{"formula": "Mo3WS8 (molybdenum tungsten sulfide)", "sg": "Imm2, No. 44", "xc": "r2SCAN+rVV10", "remark": "doubtful", "CBM effective mass [m0]": 0.63}
{"formula": "Mg3ZnCd2S3Se3", "sg": "Cm, No. 8", "case": "uniaxially strained by +1.5% along [010]", "xc": "GLLB-SC", "CBM effective mass [m0]": 0.21}
{"formula": "high quartz (SiO2)", "case": "biaxial ε∥ = -2.4%, (0001) plane", "xc": "r2SCAN+rVV10", "CBM effective mass [m0]": 0.52, "expt.": "SiO2 (amorphous): electron mass = 0.5 m_e (film, tunnelling effective mass, thermally grown thin oxide, Fowler-Nordheim tunnelling)"}
{"formula": "In2TeO", "sg": "Ama2", "xc": "LDA", "remark": "doubtful: the gap is so narrow that the bands may be inverted", "CBM effective mass [m0]": 0.16}
{"formula": "YGa3Al4N8 (yttrium gallium aluminum nitride)", "sg": "Pm, No. 6", "xc": "PBEsol", "CBM effective mass [m0]": 0.25}
{"formula": "Sc3InAl2N6", "sg": "C2", "case": "-3% uniaxial strain along [001]", "xc": "r2SCAN+rVV10", "CBM effective mass [m0]": 0.48}
{"formula": "rutile SnO2", "case": "biaxial ε∥ = +0.8%, (001) plane", "xc": "revTPSS", "CBM effective mass [m0]": 0.17, "expt.": "unstrained SnO2 (P42/mnm): electron mass = 0.3 m_e (density-of-states)"}
{"formula": "Ge8S3Se3Te2", "sg": "Pm", "xc": "rev-vdW-DF2", "CBM effective mass [m0]": 0.26}
{"formula": "Cs2S (cesium sulfide)", "sg": "P4_2/mnm, No. 136", "xc": "PBEsol+D3(BJ)", "CBM effective mass [m0]": 0.39}
{"formula": "In2Al3As4Sb", "sg": "R3m, No. 160", "xc": "LAK", "CBM effective mass [m0]": 0.11}
{"formula": "SnCSi2O8", "sg": "C2, No. 5", "case": "pressurized to 4 GPa", "xc": "LDA", "CBM effective mass [m0]": 0.60}
{"formula": "K5AuO2I2", "sg": "Pbam, No. 55", "case": "pressurized to 2 GPa", "xc": "WC", "CBM effective mass [m0]": 0.86}
{"formula": "chalcopyrite CdSiAs2", "sg": "I-42d, No. 122", "xc": "PBEsol", "CBM effective mass [m0]": 0.05}
{"formula": "InScZnO4", "sg": "R3m", "case": "+0.8% biaxial strain in the (11-20) plane", "xc": "PBEsol", "CBM effective mass [m0]": 0.26}
{"formula": "LuTaO4 (lutetium tantalum oxide)", "sg": "P-4m2, No. 115", "xc": "PBEsol", "remark": "doubtful", "CBM effective mass [m0]": 0.64}
{"formula": "CdZnSSe", "sg": "P3m1, No. 156", "case": "pressurized to 4 GPa", "xc": "PBEsol", "CBM effective mass [m0]": 0.11}
{"formula": "GaBN2", "sg": "P-62m, No. 189", "case": "pressurized to 1 GPa", "xc": "r2SCAN+rVV10", "CBM effective mass [m0]": 0.37}
{"formula": "Li3PS4", "sg": "I-42m, No. 121", "case": "uniaxially strained by -2% along [110]", "xc": "PBEsol", "remark": "doubtful", "CBM effective mass [m0]": 1.03}
{"formula": "CaTiO3 (calcium titanium oxide)", "sg": "Pm-3m, No. 221", "case": "at the lattice parameters of CaSnO3", "xc": "PBE", "CBM effective mass [m0]": 0.65}
{"formula": "ScIn3Ga2N6 (scandium indium gallium nitride)", "sg": "Cm, No. 8", "xc": "SCAN", "CBM effective mass [m0]": 0.14}
{"formula": "CdZnP2S6", "sg": "C2, No. 5", "case": "biaxial ε∥ = +2%, (001) plane", "xc": "PBE+D3(BJ)", "CBM effective mass [m0]": 0.27}
{"formula": "ZrSiC2", "sg": "P6_3mc, No. 186", "case": "(0001)-plane biaxial strain: +2.4%, cell clamped out of plane", "xc": "PBEsol", "CBM effective mass [m0]": 0.50}
{"formula": "CdAl2Te4 (cadmium aluminum telluride)", "sg": "I-4, No. 82", "case": "pressurized to 4 GPa", "xc": "r2SCAN", "CBM effective mass [m0]": 0.28}
{"formula": "Ga3AlP2Sb2", "sg": "Pmm2", "xc": "r2SCAN+D3(BJ)", "remark": "doubtful", "CBM effective mass [m0]": 0.17}